DFT results

When cobalt interstitial migration in Ta2C in #164 is calculated with HSE06 on r²SCAN geometries (remark: not checked against measurements; a hybrid on so coarse a k-mesh is unreliable in a metal), the barrier to migration parallel to the (001) plane is 2.91 eV.
When an O atom (bonded to 4 In at 2.08 to 2.50 Å) in amorphous In-Zn oxide (In:Zn = 5:1) (defect-free, quenched sample 1) is calculated with LAK on r²SCAN geometries (remark: such values missed their lab check; a learned potential made the glass), the ¹⁷O quadrupole coupling C_Q (eQV_zz/h) is 2.75 MHz.
When TiSi2 in #70 (C54 structure, axes b < a < c, in biaxial tension in (001), equal strains in the plane, free along its normal) is calculated with r2SCAN, the through-thickness strain at 0.8% equibiaxial strain is -0.2 %, the through-thickness strain at 2% equibiaxial strain is -0.4 %, the through-thickness strain at 4% equibiaxial strain is -0.9 %, the through-thickness strain at 6% equibiaxial strain is -1.5 %, the through-thickness strain at 8% equibiaxial strain is -2.1 % and the through-thickness strain at 10% equibiaxial strain is -2.6 %.
When an O atom (bonded to 1 In and 2 Ga; 3.35 Å from the defect) at interstitial H (charge -1; as a hydroxyl; nearest metals Zn at 2.3 Å, Ga at 2.3 Å, Ga at 2.5 Å, Ga at 2.6 Å and Zn at 2.9 Å) in amorphous InGaZnO4 (a-InGaZnO4) is calculated with HSE06 on r²SCAN geometries (remark: such values missed their lab check; a learned potential made the glass; it may ionize in a larger cell; metals trap two of the electrons, and in HSE06 such forms are almost never as stable as charge +1), the ¹⁷O quadrupole coupling C_Q (eQV_zz/h) is 6.39 MHz.
We ran ωB97M-V/SMD//B3LYP-D4 with no outer waters on [AsO2(C2H3O2)(OH)]⁻ dissolved in water (distorted tetrahedral, singlet, ligand bound by 1 carboxyl O; ligand, in any protonation state: acetate) and found that its net atomic charge of arsenic from intrinsic atomic orbitals is 2.10 e, its intrinsic atomic orbital charge on the acetate ligand is -0.53 e, its average IAO charge per oxo ligand is -1.07 e, its IAO partial charge of the OH ligand is -0.43 e and its intrinsic atomic orbital (IAO) charge of the most positive hydrogen is 0.424 e.
When gaseous RuBr4⁻ (quartet, anion of: ruthenium tetrabromide) is calculated with ωB97X-D3(BJ) (remark: a ground state's spin is unsure), the Hirshfeld charge on Ru is 0.30 e, the partial charge per Br atom (Hirshfeld) is -0.33 e, the Hirshfeld spin population ρ_spin(Ru) is 2.43 and the Hirshfeld spin population ρ_spin of each Br is 0.14.
We ran HSE06 on hafnium-site lanthanum (La_{Hf}) in ordered Hf0.5Zr0.5O2 in #7 (polar orthorhombic phase, Hf and Zr in alternate (001) planes, charge +1, spin 1, about C1 symmetry, nucleus: Hf with 7 O at 2.01 to 2.24 Å, 2.2 Å from the atom with the most spin) (remark: a lower, rearranged state exists; the defect's images may have set the spin's place; the isotropic part lacks core polarization) and found that its ¹⁷⁷Hf A-tensor eigenvalue of smallest magnitude is -10.7 MHz, its principal component of A(¹⁷⁷Hf) with the second-largest magnitude is -11.2 MHz and its largest-magnitude principal value of the ¹⁷⁷Hf hyperfine tensor is -12.1 MHz.
We ran transition-state theory on ωB97M(2)//PBE0-D3(BJ) on the gas-phase reaction GeH3(CF3) → GeH2 + CHF3 (remark: not checked against measurements) and found that its log10(k∞/s⁻¹) at 200 °C is -15.8, its log10(k∞/s⁻¹) at 300 °C is -10.6 and its log10(k∞/s⁻¹) at 400 °C is -7.0.
We ran r²SCAN+rVV10 on the etch step *MoBr2 + *Br → MoBr3(g) (the Mo is an adatom, and takes Br from the terrace) on (110) surface of molybdenum carrying 3.6 Br per nm² on the terrace (1.12 nm² slab cell) (remark: not checked against measurements; other bonds change too) and found that its reaction energy excluding product desorption is 0.41 eV.
We ran HSE06+rVV10 on r²SCAN+rVV10 geometries on single Au atom on suspended graphene with a one-ring pore (six C atoms removed) and O substituted at its 6 rim sites (remark: the same calculation in r2SCAN+rVV10 missed its lab check) and found that its maximum binding energy over all sites, relative to the free atom (positive = bound) is 0.37 eV and its energy at the global minimum site vs. adatom on the pristine sheet is -0.07 eV.
We ran ωB97M-V//ωB97X-D3(BJ) on cleavage of free SnH3Cl⁺ into SnH3 and Cl with the charge retained on the Cl fragment (remark: not checked against measurements) and found that its dissociation energy at 0 K is 6.28 eV.
We ran HSE06 on an O vacancy near the interface of Hf0.5Zr0.5O2/SiO2 on Si(001) (0.8 Å into the amorphous SiO2 from interface 3, the second interface of SiO2 with Hf0.5Zr0.5O2, at a site bonded to 1 Hf + 1 Si + 1 Zr) (remark: one site in one model; the defect moves or rebonds away from this site) and found that its net spin polarization N↑ − N↓ in charge state 0 is 0.00 μ_B and its shortest distance between neighbouring atoms across the vacancy, Hf-Zr, charge state 0 is 3.36 Å.
We ran rev-vdW-DF2 on the reaction Ru(cymene)(chd)* → Ru(cyclo[C(C(CH3)2)CHCHC(CH3)CHCH])(chd)* + H* on Ru(0001) precovered with 0.6 cymene per nm² (1.59 nm² cell, chd: 1,3-cyclohexadiene, cymene: p-cymene) (remark: this method missed its lab check on clean surfaces' barriers; any barrier to entering the layer is left out) and found that its transition-state energy relative to the gas-phase reactant is -1.24 eV.
We ran r²SCAN+rVV10 on the etch step (*O)2SnF2 + HCl(g) → (*O)SnClF2 + *OH (HCl breaking the Sn-O back bond; once the site has reacted with 1 HF; Sn in place of the reacting Si atom; the site also has a dative bond to *OH) on (101) surface of α-cristobalite SiO2 with a single-silanol density of 4.9 nm⁻² (A_cell = 1.63 nm²) and found that its E_HOMO (slab, before reaction, vs. vacuum) is -8.36 eV and its LUMO level of the slab before the etch step (E_vac = 0) is -3.52 eV.
When the gas-phase dissociative ionization e⁻ + hmds → (CH3)2SiNSi(CH3)3⁺ + CH3 + 2 e⁻ (parent molecule: bis(trimethylsilyl)aminyl radical) is calculated with ωB97M-V//ωB97X-D3(BJ) (remark: not checked against measurements), the thermochemical threshold Eth(0 K) is 9.37 eV.
We ran HSE06 on r²SCAN geometries on an O atom (bonded to 2 In and 2 Zn at 1.93 to 2.30 Å) in amorphous In-Zn-O with In:Zn = 1:1 (no defects, quench #1) (remark: such values missed their lab check; a learned potential made the glass; the sign means little, as η is near 1) and found that its ¹⁷O quadrupole coupling C_Q (eQV_zz/h) is -1.24 MHz.
We ran DD-RSH-CAM on magnesium-site titanium (Ti_{Mg}) in ordered Mg0.125Zn0.875Se in #216 (ordered alloy) (remark: this method missed its lab check on levels) and found that its emission linewidth at 300 K for hole capture by the 0 charge state is 0.36 eV.
We ran PBEsol on Co2 cluster on H-terminated Si(111) (one H per top Si atom) (most stable structure found, including reactions with the surface) (remark: the same calculation in r2SCAN+rVV10 missed its lab check; an atom lies within the surface; includes the cost of raising sunken adatoms to the surface; it reacts with the surface, and a lower structure may well be missing) and found that its energy gain per atom on clustering of isolated adatoms (positive if clustering is favorable) is 0.00 eV.
When Si substituting for Ti in a TiN(001)/monoclinic HfO2(010)/TiN(001) stack (site in the electrode's interface layer (interface 1), CN(N) = 5, CN(O) = 1, 9.4×10¹³ cm⁻²) is calculated with LAK (remark: one site in one model), the qB(Si), the net Bader charge is 3.16 e.
When diffusion of the Mo vacancy along the coincidence interface of tetragonal MoSi2(110) with Si-terminated 3C-SiC(111) (4:9 surface unit cells, twist angle 0.1°, in-plane strain in SiC of -2% and -2.3%) is calculated with r2SCAN (remark: this method missed its lab check; an idealized interface; may depend on the cell's width), the energy barrier to migration along [-111] is 3.67 eV, the migration energy barrier for the in-plane direction perpendicular to [-111] is 3.93 eV, the lowest activation energy for migration along the boundary minus that in the bulk is -2.23 eV and the migration barrier in the easiest direction minus the bulk's, plus the segregation energy is -3.83 eV.
We ran HSE06 on gallium-site zirconium (Zr_{Ga}) in zinc-blende GaSb in #216 (remark: this method missed its lab check) and found that its most positive stable charge state is 1 e and its q_min (lowest stable charge state) is -1 e.
When the gas-phase reaction between TiCl4 and CH3 yielding TiCl3 and CH3Cl by abstraction is calculated with ωB97M-V//ωB97X-D3(BJ) (remark: this method missed its lab check on activation energies), the activation enthalpy at 298 K relative to the separated reactants on the doublet surface is 43.9 kJ/mol.
We ran optB88-vdW//rev-vdW-DF2 on the dissociation of adsorbed CH3NH into adsorbed CH3N and H on the Al/Co-terminated CoAl(110) surface (remark: not checked against measurements) and found that its reaction energy relative to isolated adsorbed species, without coadsorbate interactions is -0.74 eV.
When dissociative electron attachment to gas-phase SiFClBr2 yielding SiClBr2⁻ + F is calculated with PBE0-D3(BJ)//ωB97X-D3(BJ) (remark: not checked against measurements), the thermochemical threshold Eth(0 K) is 3.25 eV.
We ran detailed balance with unit sticking on rev-vdW-DF2 on CH3NH2 adsorbed on Si-terminated NiSi2(111) (remark: this method missed its lab check on binding energies) and found that its log10(k_des/s⁻¹) at 200 °C is 6.0, its log10(k_des/s⁻¹) at 300 °C is 7.8 and its log10(k_des/s⁻¹) at 400 °C is 9.0.
When the aqueous cleavage of the Si-F bond of Si(OSiH3)(OH)2-F (a cluster model of fluorinated SiO2) by OH⁻ (3 further explicit waters, etchant at 1 mol/L, associative path) is calculated with ωB97M-V/C-PCM//B3LYP-D4 (remark: this method missed its lab check), the Gibbs energy of activation at 25 °C taken as the largest increase from the reactants or any preceding minimum is 44.8 kJ/mol and the log10(k_Eyring/s⁻¹) per bond at 25 °C with 1 mol/L etchant is 4.9.
When Ba-doped monoclinic ZrO2 (P21/c) with Ba on 3.12% of cation sites and charge-compensating vacancies on 1.56% of O sites (epitaxial constraint: polar phase (111), biaxial strain +3%, orientation of lowest energy for this phase, 1 SQS, Zr31BaO63) is calculated with r²SCAN+rVV10, the effective coordination of Ba atoms is 6.2, the average first-shell bond length of Ba is 2.587 Å, the effective coordination of Zr atoms is 6.6, the average first-shell bond length of Zr is 2.142 Å, the effective coordination of O atoms is 3.3 and the average first-shell bond length of O is 2.142 Å.
We ran B2GP-PLYP-D3(BJ)//ωB97X-D3(BJ) on the gas-phase dissociative ionization e⁻ + WOCl4(AsH3) → WOCl4⁺ + AsH3 + 2 e⁻ (remark: not checked against measurements) and found that its thermochemical threshold Eth(0 K) is 10.83 eV.
When Cr on In's site in zinc-blende InP in F-43m is calculated with r²SCAN+rVV10, the no. of unpaired e⁻ (charge +1) is 2, the no. of unpaired e⁻ (charge 0) is 3, the no. of unpaired e⁻ (charge -1) is 4, the Cr site-projected magnetic moment inside the PAW augmentation sphere, defect charge +1 is 2.35 μ_B, the Cr site-projected magnetic moment inside the PAW augmentation sphere, defect charge 0 is 2.79 μ_B and the Cr site-projected magnetic moment inside the PAW augmentation sphere, defect charge -1 is 3.16 μ_B.
We ran r²SCAN+rVV10 on clean Si-Co-Si trilayer-terminated CoSi2(111) with adsorbed F2 (coverage 0.91 per nm², reacted: split into 2 × F (on Si), 1 F-F bond opened) and found that its nonlocal correlation contribution to the adsorption energy (dispersion) is -0.15 eV.
We ran transition-state theory on optB88-vdW//r²SCAN+rVV10 (no better than guessing on published processes) on the initial uptake of MoOCl4 after the inhibitor ethanol (100 Pa; a layer with a one-molecule gap in each cell wherever it stays) on clean Mo(110) vs. amorphous SiO2 with 4.1 OH/nm² (precursor partial pressure 10 Pa) (remark: r2SCAN+rVV10 missed its lab check on sticking probabilities; first steps on ideal surfaces, not a film's selectivity; one patch of a glass that a learned potential made; the slab has a lower form; this approach missed its lab check on selectivity; uptake on Mo(110) is rough) and found that its base-10 logarithm of the uptake rate on Mo(110) relative to SiO2 at 250 °C is 1.1.
We ran LAK with a full core hole on r²SCAN geometries on an O atom (neighbours Ga at 1.85 Å (which has 5 O), In at 2.03 Å (4 O), In at 2.14 Å (6 O)) in a-InGaZnO (In:Ga:Zn = 4:1:1) (quenched structure 2, no defects, broadening of 1 eV, energy axis shifted so the ZnO peak matches experiment) (remark: such values missed their lab check; a learned potential made the glass) and found that its O K-edge onset energy (σ = 0.25 Mb) is 531.81 eV, its centre of gravity of the oxygen K-edge X-ray absorption spectrum over 528–548 eV is 538.42 eV, its X-ray absorption peak energy Ep (O K edge, 1st of 3 peaks) is 534.3 eV, its O K-edge absorption peak energy (2nd of 3 peaks) is 536.5 eV and its energy of the 3rd of 3 absorption maxima at the oxygen K edge is 540.1 eV.